Calculated properties

Cu<sub>3</sub>BiSe<sub>4</sub> (copper bismuth selenide) (Pmn2<sub>1</sub>) by MS-PBEl (remark: doubtful: it includes the strain energy of another functional's geometry) => formation enthalpy -0.1 eV atom⁻¹